| formula | system | theory | remark | result |
|---|---|---|---|---|
| gaseous ZrBr | name: zirconium monobromide | binary-encounter-Bethe (BEB) theory on G0W0 levels//ωB97X-D3(BJ) | not checked against measurements; a ground state's spin is unsure | peak total electron-impact ionization cross section 11.8 Å²; electron energy at the peak of the ionization cross section 52 eV |
| unsupported (010) nanosheet of 10 cation layers taken from the θ polymorph of Al₂O₃ (C2/m) | Miller indices referred to a 11.8 × 2.9 × 5.6 Å cell, 3 H₂O adsorbed per 64 Å² surface cell on each side | r2SCAN+rVV10 | not checked against measurements; sensitive to the arrangement of H | magnitude of the difference between its faces' vacuum levels 0.00 eV; change in ionisation energy from the bare film (from the bulk band edge, mean of both faces) -1.10 eV |
| Si(100)-(2×1) with the dangling bond of each dimer atom saturated by H | band of the C-N stretch of N bonded to C and Mo (mixed with the symmetric Mo-N stretch of N bonded to C and Mo; the highest in wavenumber of 3 such; one mode per cell) at the reacting site after the step Si-H* + Mo(NtBu)2(NMe2)2 → Si-Mo(NtBu)2(NMe2)* + HNMe2, cell area 1.2 nm² | r2SCAN+rVV10 | not checked against measurements; the product may have lower forms | infrared intensity (per cell, field normal to the surface) 23 km/mol |
| the aqueous equilibrium [Cd(SO4)(H2O)5] + SO4²⁻ ⇌ [Cd(SO4)2(H2O)4]²⁻ + H2O | ligand, in any protonation state: sulfate | r2SCAN-D4/SMD//B3LYP-D4 with no outer waters | the same calculation in ωB97M-V/SMD missed its lab check; the method's mean absolute error on like measurements is 10.1 log units | log10 of the binding constant at 25 °C 7.9 |